compound; space group; case; functional; remark; E_vac − E_CBM [eV]
CdCN2 (110) surface; I-42d, no. 122; film thickness 13.8 Å; WC; -; 3.48
CsAuH3 (100) surface; I4/mmm, no. 139; film thickness 12.5 Å; PBEsol; -; 2.25
SnZnTe2; P6_3mc, no. 186; 2D sheet, thickness of 2 layers; rVV10; doubtful; 5.29
Ba2Hf3O8 (110) surface; C2/m, no. 12; film thickness 11.4 Å; HSE06; -; 1.05
PdN2O6; -; neutral Va_{O} defect (site 1 of 3) in a sheet, 36-atom supercell; HISS; doubtful; 4.41
Na2PdCl6; R-3, no. 148; 2D sheet, thickness of 4 layers; rVV10; -; 6.38
YTaO4 (100) surface; Pmn2_1, no. 31; film thickness 5.3 Å; r2SCAN; -; 2.64
CaGaI3; C2/m; (110) surface, 19.4 Å film; LAK; -; 2.64
MgTi3O6 (11-20) surface; R-3, no. 148; film thickness 10.3 Å; r²SCAN+rVV10; -; 3.86
HgZnSSe; Pm; (010) surface, 14.1 Å film; vdW-DF2; -; 5.07
AgSn2As3 (010) surface; Cc, no. 9; film thickness 12.8 Å; HISS; -; 4.59
KGdS2 (11-20) surface; R-3m, no. 166; film thickness 4.0 Å; PBEsol; -; 2.95
LiSbO3; R-3c; (11-20) surface, 10.4 Å film; HISS; -; 5.65
UO2F2; -; S_{F} defect in a sheet, 1 out of 14; PBEsol; doubtful: the result may have an error that comes from the set-up or the analysis; 8.00
HCdOF (010) surface; Pmn2_1, no. 31; film thickness 11.0 Å; vdW-DF3-opt2; -; 5.08
CdSnZnO3; P21/m; (010) surface, 4.4 Å film; HISS; -; 3.33